Crystal; Case; Theory; Remark; e²qQ/h of ⁴⁵Sc [MHz]
diamond cubic elemental silicon; Sc in an interstitial position (Scᵢ), charge +2, spin 1/2, about C3v symmetry, nucleus: Sc with 10 Si at 2.49 to 2.83 Å, part of the defect and with the most spin; r2SCAN on HSE06 geometries; not checked against measurements; 6.36